Simulation summary

Formula, System, Functional, Remark, Strain derivative of the formation energy in charge state 0 under tensile biaxial strain in the (001) plane [meV/%], "Rate of change of the formation energy with uniaxial-stress tensile strain along [100], q = 0, lowest value over orientations [meV/%]", "Highest slope of formation energy vs. tensile strain among defect orientations, uniaxial stress along [100], charge 0 [meV/%]"
corundum (Al2O3), "Zr atom occupying an Al lattice site complexed with a Cl atom occupying an O lattice site, ground-state configuration in each charge state", r²SCAN, the spin is unsure; the supercell may bias an open shell's anisotropy; not checked against measurements, -672, -256, -213